{"compound": "RbHg2Br4", "space_group": "P1", "method": "r²SCAN+rVV10", "calculated minimum direct band gap with spin-orbit coupling [eV]": 2.50}
{"compound": "Nb₂YGe₂", "space_group": "I4/mmm", "method": "DFT-r2SCAN", "EFG V_zz (Ge) [×10²¹ V/m²]": 5.96, "electric field gradient asymmetry η at the germanium nucleus": 0.00, "magnitude of the Ge quadrupole coupling constant [MHz]": 28.3, "highest Ge NQR frequency [MHz]": 4.71}
{"compound": "SrCo2Sb2", "space_group": "I4/mmm", "method": "DFT-r2SCAN", "bare Drude plasma energy [eV]": 3.92, "minimum unscreened ħω_p over polarizations [eV]": 3.75, "ħω of the lowest plasmon [eV]": 15.22, "total solar absorptance of an opaque surface [%]": 52, "T_lum (film thickness 10 nm) [%]": 38, "width of the energy range where the principal components of Re ε differ in sign [eV]": 0.00}
{"compound": "TiLiRb₂F₆", "space_group": "Immm", "method": "r²SCAN+U", "m_e* along a [m_0]": 12, "electron effective mass along the b axis [m_0]": 29}
{"compound": "ScAgSrTe₃", "space_group": "C2/m", "method": "r²SCAN+rVV10", "DOS effective mass m_d* of the conduction band [m_0]": 0.52, "effective density of states in the conduction band at room temperature [cm⁻³]": 9.4e+18, "splitting between the lowest and second-lowest conduction bands [eV]": 0.40, "m_h* [m_0]": 0.37, "m*_DOS,h [m_0]": 0.54, "N_v at room temperature [cm⁻³]": 1e+19}
{"compound": "GaFeMn₂O₆", "space_group": "P1", "method": "r²SCAN+U", "DOS effective mass m_d* of the conduction band [m_0]": 1.6, "effective density of states in the conduction band at room temperature [cm⁻³]": 5e+19, "energy distance to the next-lowest conduction band with the same spin orientation [eV]": 0.72, "energy of the opposite-spin conduction band minimum above the CBM [eV]": 2.38, "m_h* [m_0]": 2.2, "m*_DOS,h [m_0]": 2.7}
{"compound": "Bi₂RhMg₂", "space_group": "I4₁/amd", "method": "r²SCAN+rVV10", "CIELAB lightness": 81, "CIELAB a*": 0.00, "color parameter b*": 9, "metric chroma C*_ab": 9}
{"compound": "RbHPO₃F", "space_group": "P2₁/c", "method": "r²SCAN shifted to the HSE06 gap", "direct absorption onset at α = 1 μm⁻¹ [eV]": 7.95, "calculated absorption onset relative to the band gap [eV]": 0.80, "direct absorption onset at α = 10 μm⁻¹ [eV]": 9.25, "direct absorption coefficient at 589 nm [per μm]": 0.00, "photovoltaic efficiency limit of a 0.5 μm film from direct optical transitions [%]": 0.0}
{"compound": "TlLiGeF₆", "space_group": "P312", "method": "DFT-r2SCAN", "⟨q_Bader⟩(Li) [e]": 0.92, "⟨q_Bader⟩(Tl) [e]": 0.94, "⟨q_Bader⟩(Ge) [e]": 2.79, "⟨q_Bader⟩(F) [e]": -0.77}
{"compound": "Ca2LaZn2Si2", "space_group": "R-3m", "method": "r²SCAN+rVV10", "ε″ (interband, 3 eV)": 8.9, "ε″ (interband, 5 eV)": 7.7}
{"compound": "Sc3Ir5Si2", "space_group": "P4/mbm", "method": "DFT-r2SCAN", "reflection dip wavelength λ_dip [nm]": 490, "reflectance at the dip [%]": 42}
{"compound": "Y₄O", "space_group": "Pm3̄m", "method": "DFT-r2SCAN", "ρ_calc [g/cm³]": 4.93}
{"compound": "Tl3AcNp2Te6", "space_group": "C2/m", "method": "DFT-HSE06", "calculated direct band gap [eV]": 1.94}
{"compound": "C₁₅H₁₀Cl₄N₂O₅", "space_group": "P1̄", "method": "r²SCAN+rVV10", "distance between the nearest carbon and chlorine atoms [Å]": 1.71}
{"compound": "TiMnAs2", "space_group": "P-3m1", "method": "DFT-r2SCAN", "relative change in magnetic moment per unit volumetric strain, (dM/M)/(dV/V)": 0.72, "bulk modulus −V(∂P/∂V) [GPa]": 89.2}
{"compound": "Ti2IrPdCu2In2", "space_group": "P-4m2", "method": "DFT-r2SCAN", "shear elastic modulus [GPa]": 34.4, "Young's modulus E [GPa]": 96.3, "Poisson's coefficient ν": 0.40, "ρ_calc [g/cm³]": 9.99, "bulk modulus −V(∂P/∂V) [GPa]": 158, "universal elastic anisotropy (A_U)": 6.3}